DFT results

ordered In0.5Ga0.5P [Cm], In_i^{0} center, vs. pure elements, 32 atoms/cell by r2SCAN+SOC => defect formation enthalpy ΔH_f 4.18 eV
HfTaC2 [R-3m], Zr substituting for Ta, 1 in 7 by DFT-PBEsol => average DOS within approximately ±0.4 eV of the Fermi level 0.259 states/eV per atom
Zr2In9 [P-3m1], Ta substituting for Zr, 1 in 6 by vdW-DF2 => average DOS within approximately ±0.4 eV of the Fermi level 0.446 states/eV per atom
MoVS4, Cl substituting for S (next to 2 Mo and 1 V) in a sheet, 1 in 24 by r2SCAN+SOC (remark: doubtful) => workfunction 5.96 eV
stannite Cu2HgSnTe4, Zr_Hg center, substituted fraction x = 1/4 by MS-PBEl (remark: doubtful) => total spin magnetic moment of the cell 0.445 μ_B, largest on-site spin moment 0.229 μ_B
CuNi3Sn3 (010) [Cm], 6.1 Å thick layer by DFT-PBEsol => average DOS within approximately ±0.2 eV of the Fermi level 0.621 states/eV per atom
Ti2In2N [R-3m], (10-11) surface, 10.8 Å film by DFT (LDA) => average DOS within approximately ±0.2 eV of the Fermi level 0.710 states/eV per atom
O3PRb [P2_1/c] by vdW-DF-cx => theoretical widest DOS gap near the Fermi level E_F 5.393 eV, theoretical HOMO-LUMO gap 5.393 eV